Simulation summary

When Mg3Zn2O5 (space group Immm) is calculated with GGA-PBE, the cell parameter a is 3.036 Å, the length of lattice vector b is 4.281 Å, the cell length c is 15.14 Å, the ρ is 4.787 g/cm^3, the average nearest-neighbor distance is 2.126 Å and the minimum interatomic distance is 2.117 Å.